Computed values

SevenNet-0 (machine-learned potential) predicts that BaRh<sub>3</sub>Ga<sub>2</sub> [P6/mmm] has a second-order elastic constant C<sub>44</sub> of 52.23 GPa, a Poisson's ratio ν<sub>H</sub> in the Hill approximation of 0.333, a longitudinal acoustic velocity (polycrystalline average) of 4.276 km/s, a polycrystalline shear wave velocity of 2.140 km/s and a θ<sub>D</sub> from elastic constants of 267.9 K.

MACE-MPA-0 (machine-learned potential) gives NiAuTe [P4/nmm] a second-order elastic constant C<sub>44</sub> of 7.63 GPa, a Poisson's ratio ν<sub>H</sub> in the Hill approximation of 0.419, a longitudinal acoustic velocity (polycrystalline average) of 2.854 km/s, a polycrystalline shear wave velocity of 1.065 km/s and a θ<sub>D</sub> from elastic constants of 134.5 K.

MACE-MPA-0 (machine-learned potential) predicts that Hf<sub>3</sub>Ni [P4/mmm] has a second-order elastic constant C<sub>44</sub> of 53.71 GPa, a Poisson's ratio ν<sub>H</sub> in the Hill approximation of 0.336, a longitudinal acoustic velocity (polycrystalline average) of 3.619 km/s, a polycrystalline shear wave velocity of 1.797 km/s and a θ<sub>D</sub> from elastic constants of 224.7 K.

HISS predicts that MgTiCuZn [F-43m] has a second-order elastic constant C<sub>44</sub> of 78.03 GPa, a Poisson's ratio ν<sub>H</sub> in the Hill approximation of 0.265, a longitudinal acoustic velocity (polycrystalline average) of 5.596 km/s, a polycrystalline shear wave velocity of 3.166 km/s and a θ<sub>D</sub> from elastic constants of 423.1 K.